DFT results

Compound, Case, Functional, Remark, "Optical charge transition level from -1 to -2 with respect to the VBM of orthorhombic-phase HfO₂, positive upward [eV]", Franck-Condon shift in the final state of the -1 → -2 charge transition [eV], "Optical charge transition level from -2 to -1 with respect to the VBM of orthorhombic-phase HfO₂, positive upward [eV]", Franck-Condon shift in the final state of the -2 → -1 charge transition [eV], ΔQ between the relaxed geometries of charge states -1 and -2 [amu^½ Å]
O vacancy near the o-HfO₂(100)/a-SiO₂ interface, "3.0 Å into orthorhombic HfO₂ from interface 1, site bonded to 4 Hf", HSE, one site in one model; a metastable level; this method missed its lab check; includes rebonding, 6.20, 0.91, 4.36, 0.92, 7.0